Simulation summary

Calculations on RuCr2B12 [Pnnm] with r2SCAN yield a net magnetic moment μ of 0.00 μB per atom.
Calculations on Tl2MgNiAl10F36 [P3m1] with r2SCAN (remark: the magnetic order is undecided) yield a net magnetic moment μ of 0.04 μB per atom.
Calculations on Ruddlesden-Popper Sr2TiO4 [I4/mmm] with HSE06 yield a net magnetic moment μ of 0.00 μB per atom.
Calculations on IrScY2S6 [P2_1/c] with r2SCAN yield a net magnetic moment μ of 0.00 μB per atom.
With r2SCAN, we obtain for Ru3TiO8 [Immm] (remark: the magnetic order is undecided) a net magnetic moment μ of 0.00 μB per atom.
With r2SCAN+rVV10, we obtain for Te3Se [P3_121] a net magnetic moment μ of 0.00 μB per atom.
Calculations on Ga2As2H2ICl [R3m] with HSE06+D3 yield a net magnetic moment μ of 0.00 μB per atom.
Calculations on In2PtRuMg2 [P4_2/nnm] with r2SCAN yield a net magnetic moment μ of 0.00 μB per atom.
Calculations on AgAl3Sb2Te2 [Pmc21] with r2SCAN+rVV10 yield a net magnetic moment μ of 0.00 μB per atom.
Calculations on MoSi2-type PdZr2 [I4/mmm] with r2SCAN yield a net magnetic moment μ of 0.00 μB per atom.
With r2SCAN, we obtain for PbSr4O5 [C2/m] a net magnetic moment μ of 0.00 μB per atom.
Calculations on InZnBiCs4Te3 [Pma2] with HSE06 yield a net magnetic moment μ of 0.00 μB per atom.
With r2SCAN+rVV10, we obtain for CuNOF4 [I4cm] a net magnetic moment μ of 0.00 μB per atom.
With r2SCAN, we obtain for Ti2VMn5Co4Ge4 [P-42m] a net magnetic moment μ of 0.25 μB per atom.
With r2SCAN+D4, we obtain for SbN [Pnma] a net magnetic moment μ of 0.00 μB per atom.
With r2SCAN, we obtain for ZnGa2SiAs4 [I-4] a net magnetic moment μ of 0.00 μB per atom.
Calculations on Ti4C3N [R-3m] with r2SCAN yield a net magnetic moment μ of 0.00 μB per atom.
With r2SCAN+rVV10, we obtain for Ga2SbTe [P-3m1] a net magnetic moment μ of 0.00 μB per atom.
Calculations on AgAsSe [Pna2_1] with r2SCAN yield a net magnetic moment μ of 0.00 μB per atom.
With r2SCAN, we obtain for WBO3 [C2/c] a net magnetic moment μ of 0.00 μB per atom.
With r2SCAN, we obtain for NiW4P5 [P6_3/mmc] a net magnetic moment μ of 0.00 μB per atom.
With revTPSS, we obtain for B2 PtSc [Pm-3m] a net magnetic moment μ of 0.00 μB per atom.
Calculations on Ti2Si2O7 [C2/m] with r2SCAN+U yield a net magnetic moment μ of 0.00 μB per atom.
With HSE06+D3, we obtain for Bi2SrNa4 [I4_1/amd] a net magnetic moment μ of 0.00 μB per atom.